Calculated properties

formula, space group, theory, remark, mixing energy relative to LiLuS2 and NaLuS2 in the R-3m structure [meV per atom]
Na2LiLu3S6, C2/m, HSE, doubtful: it includes the strain energy of another functional's geometry, 9.235